Simulation summary

WN (Pm-3m), Bi migration by the interstitial mechanism / r²SCAN / Bader charge of Bi (in the lowest state): 1.11 e / magnetic moment of Bi (in the lowest state): 0 μB / relaxation volume (in the lowest state): 19.0 Å³ / shortest Bi-N distance (in the lowest state): 2.21 Å